DFT results

formula & symmetry & case & theory & remark & result \\
\hline
La2Rh4AgSn3 & #21 & Sn-site As (8-fold site), 1 in 9 & r²SCAN & - & substitution energy E_sub -0.43 eV \\
ScSe2 & - & sheet & DFT-LDA & - & valence band maximum below the vacuum level 6.22 eV \\
YC3O6H3 & R3m & neutral H vacancy, 26-atom cell & HSE & - & average outward relaxation of the first-neighbor shell around the defect 0.034 Å; largest host-atom relaxation distance 0.083 Å \\
SrTl2O2 & #166 & sheet, 2 layers & DFT-LDA & - & valence band maximum below the vacuum level 5.29 eV \\
AlB2-type BaGa2 & - & (11-20) face, 17.5 Å film & HSE & - & work function Φ 3.13 eV \\
Cs2LiMnH6 & P-3 & neutral Mn interstitial, 30-atom cell & GGA-PBEsol & - & total spin moment per cell 9 Bohr magnetons; largest on-site spin moment 3.497 Bohr magnetons \\
Sn2Pb3STe4 & #44 & - & mBJ & doubtful & electron effective mass 0.34 m_e \\
Ta8Ni3Pt & P422 & - & vdW-DF-cx & - & E_form -0.29 eV atom⁻¹ \\